{"formula": "fluorinated monoclinic HfO2(-111), with 18.3 F per nm²", "case": "surface Hf atom (bonded to 3 O and 4 F, and to F of the adsorbate; 2.2 Å below the adsorbate-free surface's top heavy atom) beside intact adsorbed MoF6, coverage 0.76 per nm²", "xc": "HSE06 ΔSCF on r2SCAN+rVV10 geometries", "remark": "its lab check passed, but had no case like this; the surface is metastable, as it has a lower form; its calibration, in a metal, may not carry over; a bond of the surface opens; less sure for a transition metal in a compound", "EB(Hf 4f7/2) (adsorbate-free surface E_vac = 0, calibrated to one experimental line) [eV]": 25.03}